r²SCAN gives BaZn3In2O7 (No. 186) a NN Zn–O separation of 1.93 Å, a NN In–O separation of 2.04 Å and a NN Ba–O separation of 2.85 Å. r²SCAN predicts that UCu5 (No. 216) has a shortest Cu–Cu distance of 2.45 Å and a NN U–Cu separation of 2.91 Å. r²SCAN gives LaNi2P4 (No. 139) a NN Ni–P separation of 2.19 Å and a NN La–P separation of 3.13 Å. r²SCAN gives Sc2HfZn3 (P-3m1) a NN Sc–Zn separation of 2.86 Å and a NN Hf–Zn separation of 2.87 Å. r²SCAN gives W2NiIr (Pmmm) a shortest W–W distance of 2.61 Å and a NN Ni–Ir separation of 2.67 Å. r²SCAN gives La3Ni7Ga4 (C2/m) a NN Ni–Ga separation of 2.43 Å, a shortest Ni–Ni distance of 2.45 Å and a NN La–Ni separation of 2.84 Å. r²SCAN gives Fe5RuIr6 (No. 71) a NN Fe–Ir separation of 2.60 Å and a NN Ru–Ir separation of 2.66 Å. r2SCAN+rVV10 predicts that Cs6CmS4 (No. 186) has a nearest-neighbour distance d(Cm–S) of 2.64 Å and a NN Cs–S separation of 3.49 Å. r²SCAN predicts that Rh7Zn (Fm-3m) has a shortest Rh–Rh distance of 2.68 Å and a NN Rh–Zn separation of 2.68 Å. r²SCAN predicts that Ca3BN3 (P63/m) has a NN B–N separation of 1.53 Å and a NN Ca–N separation of 2.29 Å. r2SCAN+U predicts that W2(HPO4)3(PO4) (No. 1) has a NN H–O separation of 0.98 Å, a NN P–O separation of 1.48 Å and a NN W–O separation of 1.88 Å. r2SCAN+rVV10 predicts that C10H13BiI2O2 (No. 15) has a NN H–C separation of 1.08 Å, a shortest C–C distance of 1.39 Å, a NN C–O separation of 1.44 Å, a NN C–Bi separation of 2.23 Å and a NN H–I separation of 2.98 Å. r²SCAN gives Ca4Pd2Au3 (P-3m1) a shortest Au–Au distance of 2.82 Å, a NN Pd–Au separation of 2.86 Å, a NN Ca–Pd separation of 2.95 Å and a NN Ca–Au separation of 3.02 Å. r²SCAN gives ZrFe4Sb (No. 216) a shortest Fe–Fe distance of 2.49 Å, a NN Fe–Sb separation of 2.93 Å and a NN Zr–Fe separation of 2.93 Å. r²SCAN gives La5Pd5Zn2 (No. 12) a NN Pd–Zn separation of 2.56 Å, a shortest Pd–Pd distance of 2.85 Å and a NN La–Pd separation of 2.99 Å. r2SCAN+rVV10 gives Al(NH3)2I3 (No. 12) a NN N–H separation of 1.02 Å, a NN Al–N separation of 1.99 Å and a NN Al–I separation of 2.72 Å. r2SCAN+rVV10 gives C24H24I2S2Si2 (P-1) a NN C–H separation of 1.08 Å, a shortest C–C distance of 1.36 Å, a NN C–S separation of 1.74 Å, a NN Si–C separation of 1.86 Å and a NN C–I separation of 2.10 Å. r2SCAN+rVV10 predicts that MoSe4Br (No. 2) has a shortest Se–Se distance of 2.32 Å, a NN Mo–Se separation of 2.54 Å and a NN Se–Br separation of 2.74 Å. r2SCAN+rVV10 gives C14H13NO4 (Pc) a NN C–H separation of 1.08 Å, a NN C–O separation of 1.21 Å, a shortest C–C distance of 1.34 Å and a NN C–N separation of 1.41 Å. r²SCAN gives Ca4Sn5Ge2 (P2/m) a shortest Ge–Ge distance of 2.51 Å, a NN Sn–Ge separation of 2.77 Å, a shortest Sn–Sn distance of 2.97 Å and a NN Ca–Ge separation of 3.17 Å. r²SCAN gives ordered Sc2AgGa0.5Al0.5 (No. 166) a NN Sc–Ag separation of 2.87 Å, a NN Sc–Ga separation of 2.88 Å and a NN Sc–Al separation of 2.97 Å. r²SCAN gives CuAsS2 (Pna21) a NN As–S separation of 2.18 Å and a NN Cu–S separation of 2.26 Å. r²SCAN gives YAg2Ga2 (I4/mmm) a shortest Ga–Ga distance of 2.39 Å, a NN Ag–Ga separation of 2.60 Å and a NN Y–Ga separation of 3.24 Å. r²SCAN gives Y11Rh4Ga9 (No. 65) a NN Y–Rh separation of 2.71 Å, a NN Rh–Ga separation of 2.80 Å and a NN Y–Ga separation of 3.07 Å.